DFT results

LAK + Boltzmann transport with a constant mean free path predicts that SrHg2Sn2 [C2/m] (r2SCAN structure, axes b < c < a) (remark: the same calculation in r2SCAN missed its lab check) has an apparent carrier conc. n_Hall at 295 K (from magnitude of avg. R_H) of 3.11 ×10²² cm⁻³ and a μ_H(295 K) per nm of mean free path of 0.455 cm2/V·s.
r2SCAN+SOC + Boltzmann transport with a constant mean free path predicts that YB2C2 [P4/mbm, No. 127] (relaxed using the r2SCAN functional) (remark: the same calculation in r2SCAN missed its lab check) has an apparent carrier conc. n_Hall at 295 K (from magnitude of avg. R_H) of 2.26 ×10²² cm⁻³ and a μ_H(295 K) per nm of mean free path of 1.86 cm2/V·s.
LAK + Boltzmann transport with a constant mean free path gives pyrite CuS2 (relaxed using the r2SCAN functional) (remark: the same calculation in r2SCAN missed its lab check) an apparent carrier conc. n_Hall at 295 K (from magnitude of avg. R_H) of 3.19 ×10²² cm⁻³ and a μ_H(295 K) per nm of mean free path of 1.51 cm2/V·s.
r2SCAN + Boltzmann transport with a constant mean free path predicts that Ru2Lu3Ge3 [Cmcm, No. 63] (r²SCAN geometry, a < b < c setting) (remark: this method missed its lab check; so anisotropic that a polycrystal's value can lie far from the mean) has an apparent carrier conc. n_Hall at 295 K (from magnitude of avg. R_H) of 0.925 ×10²² cm⁻³ and a μ_H(295 K) per nm of mean free path of 2.04 cm2/V·s.
LAK + Boltzmann transport with a constant mean free path gives L12 Ir3Sc [Pm-3m, No. 221] (relaxed using the r2SCAN functional) (remark: the same calculation in r2SCAN missed its lab check) an apparent carrier conc. n_Hall at 295 K (from magnitude of avg. R_H) of 11.4 ×10²² cm⁻³ and a μ_H(295 K) per nm of mean free path of 0.868 cm2/V·s.
r2SCAN+SOC + Boltzmann transport with a constant mean free path gives B2 MgLa [Pm-3m, No. 221] (relaxed using the r2SCAN functional) (remark: the same calculation in r2SCAN missed its lab check) an apparent carrier conc. n_Hall at 295 K (from magnitude of avg. R_H) of 5.29 ×10²² cm⁻³ and a μ_H(295 K) per nm of mean free path of 0.731 cm2/V·s.
LAK + Boltzmann transport with a constant mean free path gives Bi3PbIn4 [I4/mcm, No. 140] (relaxed using the r2SCAN functional) (remark: the same calculation in r2SCAN missed its lab check; without dispersion, so weakly bound layers or chains may lie too far apart; so anisotropic that a polycrystal's value can lie far from the mean) an apparent carrier conc. n_Hall at 295 K (from magnitude of avg. R_H) of 0.578 ×10²² cm⁻³ and a μ_H(295 K) per nm of mean free path of 4.66 cm2/V·s.
r2SCAN+SOC + Boltzmann transport with a constant mean free path predicts that Al2YSi2 [P-3m1, No. 164] (relaxed using the r2SCAN functional) (remark: the same calculation in r2SCAN missed its lab check; so anisotropic that a polycrystal's value can lie far from the mean) has an apparent carrier conc. n_Hall at 295 K (from magnitude of avg. R_H) of 1.05 ×10²² cm⁻³ and a μ_H(295 K) per nm of mean free path of 3.37 cm2/V·s.